{"formula": "monoclinic NbW2S3Se3", "sg": "Cm", "case": "two-dimensional (2D) nanosheet, 1-layer", "xc": "DFT-LDA", "remark": "doubtful: it includes the strain energy of another functional's geometry", "E_f [eV per atom]": -0.85}
{"formula": "monoclinic Hf2SSe3", "sg": "Pm", "xc": "r2SCAN+D3(BJ)", "E_f [eV per atom]": -1.65}
{"formula": "GeSiO4", "sg": "P21/c", "xc": "PBE+D3(BJ)", "remark": "doubtful: it includes the strain energy of another functional's geometry", "E_f [eV per atom]": -2.19}
{"formula": "Cs2PbGeI6", "sg": "Pmc21", "xc": "DFT (PBE)", "E_f [eV per atom]": -1.11}
{"formula": "monoclinic Sb2S3", "sg": "C2/m", "xc": "PET-OMAD-S+D3(BJ) (machine-learned potential)", "remark": "doubtful: it relaxed to a cell whose proportions differ from the given one's by over 8%", "E_f [eV per atom]": -0.37, "observed": "Sb2S3 (amorphous, orange): formation enthalpy -0.312 eV/atom (298 K)"}
{"formula": "Zr2CN", "sg": "R-3m", "xc": "DFT (r2SCAN)", "remark": "doubtful: it includes the strain energy of another functional's geometry", "E_f [eV per atom]": -1.53}
{"formula": "trigonal NbMoSe4", "sg": "P-3m1", "xc": "PBE+D3(BJ)", "E_f [eV per atom]": -0.75}
{"formula": "monoclinic Ga2Al2N2AsP", "sg": "P2", "xc": "PET-OMAD-S (machine-learned potential)", "E_f [eV per atom]": -0.46}
{"formula": "monoclinic AlGa3O6", "sg": "Cm", "xc": "DFT (r2SCAN)", "remark": "doubtful: it includes the strain energy of another functional's geometry", "E_f [eV per atom]": -2.33}
{"formula": "TiSi", "sg": "P63/mmc", "xc": "DFT (PBE)", "remark": "doubtful: it includes the strain energy of another functional's geometry", "E_f [eV per atom]": -0.38, "observed": "TiSi (orthorhombic, Pnma): formation enthalpy -0.85 eV/atom"}
{"formula": "Ta2O5", "sg": "Cmmm", "xc": "RPBE", "E_f [eV per atom]": -2.73, "observed": "Ta2O5 (phase not stated): formation enthalpy -2048 kJ/mol (298 K)"}
{"formula": "monoclinic SnPtS4", "sg": "C2/m", "xc": "PBE+D3(BJ)", "E_f [eV per atom]": -0.52}
{"formula": "monoclinic Sn2S3Se", "sg": "Cm", "xc": "DFT-LDA", "remark": "doubtful: it includes the strain energy of another functional's geometry", "E_f [eV per atom]": -0.47}
{"formula": "monoclinic MgIn6HfO12", "sg": "C2", "xc": "MACE-MPA-0+D3(BJ) (machine-learned potential)", "E_f [eV per atom]": -2.00}
{"formula": "monoclinic Mg4Ni3", "sg": "C2/m", "xc": "DFT (r2SCAN)", "E_f [eV per atom]": -0.01}
{"formula": "cubic LiPd2Cu", "sg": "Fm-3m", "xc": "PET-MAD-S 1.6 (machine-learned potential)", "E_f [eV per atom]": -0.30}
{"formula": "orthorhombic SrPbHfTiO6", "sg": "Pmmm", "xc": "DFT (PBEsol)", "E_f [eV per atom]": -2.94}
{"formula": "trigonal CsKBr2", "sg": "P-3m1", "xc": "PBE+D3(BJ)", "remark": "doubtful: it includes the strain energy of another functional's geometry", "E_f [eV per atom]": -1.94}
{"formula": "cubic PdPtCu6", "sg": "Fm-3m", "xc": "PET-OMat-S (machine-learned potential)", "E_f [eV per atom]": -0.13}
{"formula": "HfZrTa2Se8", "case": "two-dimensional (2D) nanosheet", "xc": "PET-MAD-S 1.6 (machine-learned potential)", "E_f [eV per atom]": -1.19}
{"formula": "TaAsP", "sg": "C2/m", "xc": "DFT-LDA", "remark": "doubtful: it includes the strain energy of another functional's geometry", "E_f [eV per atom]": -0.64}
{"formula": "KMgAs", "sg": "P63mc", "xc": "DFT (PBEsol)", "E_f [eV per atom]": -0.47}
{"formula": "monoclinic InAg2AuO2", "sg": "P2_1/m", "xc": "DFT (r2SCAN)", "E_f [eV per atom]": -0.22}
{"formula": "SrBi2O4", "case": "two-dimensional (2D) nanosheet", "xc": "rSCAN", "remark": "doubtful: it includes the strain energy of another functional's geometry", "E_f [eV per atom]": -1.87}